Calculations on the gas-phase ion-pair formation e⁻ + Hf(CF3)(NMe2)3 → Hf(NMe2)3⁺ + CF3⁻ + e⁻ with B2GP-PLYP-D3(BJ)//ωB97X-D3(BJ) (remark: not checked against measurements) yield a thermochemical threshold energy at 0 K of 7.29 eV. Calculations on the gas-phase dissociative electron attachment e⁻ + RhCp(C2H4) → Rh(C2H4)⁻ + Cp with CCSD(T)//ωB97X-D3(BJ) (remark: not checked against measurements; some of this molecule's thresholds have a large triples correction) yield a thermochemical threshold energy at 0 K of 2.98 eV. Calculations on the gas-phase dissociative ionization e⁻ + Te(OH)(OtBu) → Te(OH) + OtBu⁺ (rearranged) + 2 e⁻ with CCSD(T)//ωB97X-D3(BJ) (remark: not checked against measurements) yield a thermochemical threshold energy at 0 K of 8.49 eV. Calculations on the gas-phase dissociative electron attachment e⁻ + TeH(NEt2) → TeH⁻ + NEt2 with B2GP-PLYP-D3(BJ)//ωB97X-D3(BJ) (remark: not checked against measurements) yield a thermochemical threshold energy at 0 K of -0.29 eV. With r²SCAN-D4//ωB97X-D3(BJ), we obtain for the gas-phase dissociative ionization e⁻ + SeCl(NHtBu) → Se(NHtBu) + Cl⁺ + 2 e⁻ (remark: not checked against measurements) a thermochemical threshold energy at 0 K of 15.61 eV. With CCSD(T)//ωB97X-D3(BJ), we obtain for the gas-phase dissociative electron attachment e⁻ + Hnacnac → CH3NC(CH3)CHC(CH3)NH⁻ + CH3 (parent molecule: N,N'-dimethyl-2,4-pentanediimine (enamine)) (remark: not checked against measurements) a thermochemical threshold energy at 0 K of 1.19 eV. With r²SCAN-D4//ωB97X-D3(BJ), we obtain for the gas-phase dissociative ionization e⁻ + SbCl2(NEt2) → SbCl2 + NEt2⁺ (rearranged) + 2 e⁻ (remark: not checked against measurements) a thermochemical threshold energy at 0 K of 7.41 eV. Calculations on the gas-phase dissociative ionization e⁻ + BMe2Ph → BMe2⁺ + Ph + 2 e⁻ with PBE0-D3(BJ)//ωB97X-D3(BJ) (remark: not checked against measurements) yield a thermochemical threshold energy at 0 K of 10.89 eV. With PBE0-D3(BJ)//ωB97X-D3(BJ), we obtain for the gas-phase ion-pair formation e⁻ + SbCl3(SMe2) → SbCl2(SMe2)⁺ + Cl⁻ + e⁻ (remark: not checked against measurements) a thermochemical threshold energy at 0 K of 6.18 eV. With B2GP-PLYP-D3(BJ)//ωB97X-D3(BJ), we obtain for the NiPr2⁻ + AsCl2 fragmentation channel in DEA to gaseous AsCl2(NiPr2) (remark: not checked against measurements) a thermochemical threshold energy at 0 K of 1.87 eV. Calculations on the gas-phase dissociative ionization e⁻ + GeCl3(NMe2) → GeCl2(NMe2)⁺ + Cl + 2 e⁻ with CCSD(T)//ωB97X-D3(BJ) (remark: not checked against measurements) yield a thermochemical threshold energy at 0 K of 11.11 eV. Calculations on the gas-phase dissociative ionization e⁻ + BCl2(iPr-amd) → BCl(iPr-amd) + Cl⁺ + 2 e⁻ (iPr-amd: N,N'-diisopropylacetamidinato) with r²SCAN-D4//ωB97X-D3(BJ) (remark: not checked against measurements) yield a thermochemical threshold energy at 0 K of 17.38 eV. Calculations on the gas-phase dissociative ionization e⁻ + Te(tBu)Cl → Te(tBu)⁺ + Cl + 2 e⁻ with B2GP-PLYP-D3(BJ)//ωB97X-D3(BJ) (remark: not checked against measurements) yield a thermochemical threshold energy at 0 K of 10.58 eV. With B2GP-PLYP-D3(BJ)//ωB97X-D3(BJ), we obtain for the gas-phase dissociative ionization e⁻ + MoCl4(NMe2) → MoCl4 + NMe2⁺ (rearranged) + 2 e⁻ (remark: not checked against measurements; spin-contaminated) a thermochemical threshold energy at 0 K of 7.61 eV. With r²SCAN-D4//ωB97X-D3(BJ), we obtain for the gas-phase dissociative ionization e⁻ + Se(NMe2)2 → Se(NMe2) + NMe2⁺ (rearranged) + 2 e⁻ (remark: not checked against measurements) a thermochemical threshold energy at 0 K of 7.53 eV. Calculations on the gas-phase ion-pair formation e⁻ + NbCl5(SMe2) → NbCl5⁻ + Me2S⁺ + e⁻ with ωB97M-V//ωB97X-D3(BJ) (remark: not checked against measurements) yield a thermochemical threshold energy at 0 K of 6.01 eV. Calculations on the gas-phase ion-pair formation e⁻ + Sc(NMe2)2(OH) → Sc(NMe2)(OH)⁺ + NMe2⁻ + e⁻ with PBE0-D3(BJ)//ωB97X-D3(BJ) (remark: not checked against measurements) yield a thermochemical threshold energy at 0 K of 8.73 eV. Calculations on the gas-phase dissociative ionization e⁻ + BMe2(NC4H8) → BMe2⁺ + NC4H8 + 2 e⁻ (ligand: pyrrolidino) with B2GP-PLYP-D3(BJ)//ωB97X-D3(BJ) (remark: not checked against measurements) yield a thermochemical threshold energy at 0 K of 11.28 eV. Calculations on the gas-phase dissociative ionization e⁻ + Ge(NMe2)3 → Ge(NMe2)2 + NMe2⁺ (rearranged) + 2 e⁻ with ωB97M-V//ωB97X-D3(BJ) (remark: not checked against measurements) yield a thermochemical threshold energy at 0 K of 6.75 eV. Calculations on the gas-phase dissociative electron attachment e⁻ + La(NHMe)3 → La(NHMe)2 + NHMe⁻ with CCSD(T)//ωB97X-D3(BJ) (remark: not checked against measurements) yield a thermochemical threshold energy at 0 K of 3.22 eV. With r²SCAN-D4//ωB97X-D3(BJ), we obtain for the gas-phase dissociative ionization e⁻ + Co(CO)(NO)(PMe3) → Co(CO)(PMe3) + NO⁺ + 2 e⁻ (remark: not checked against measurements) a thermochemical threshold energy at 0 K of 12.17 eV. With r²SCAN-D4//ωB97X-D3(BJ), we obtain for the gas-phase dissociative ionization e⁻ + SnCl3(NMe2) → SnCl3 + NMe2⁺ (rearranged) + 2 e⁻ (remark: not checked against measurements) a thermochemical threshold energy at 0 K of 8.17 eV. With ωB97M-V//ωB97X-D3(BJ), we obtain for the gas-phase ion-pair formation e⁻ + Nb(SiMe3)Cl4 → Nb(SiMe3)Cl3⁺ + Cl⁻ + e⁻ (remark: not checked against measurements; a ground state's spin is unsure) a thermochemical threshold energy at 0 K of 6.89 eV. With B2GP-PLYP-D3(BJ)//ωB97X-D3(BJ), we obtain for the gas-phase dissociative electron attachment e⁻ + V(SiMe3)Cl3 → VCl3 + SiMe3⁻ (remark: not checked against measurements; spin-contaminated) a thermochemical threshold energy at 0 K of 0.85 eV.